DFT results

- YSeO3F in #14, P-on-O substitution (PO) (3-fold site), 1/12 substitution: DFT-r2SCAN substitutional energy 5.41 eV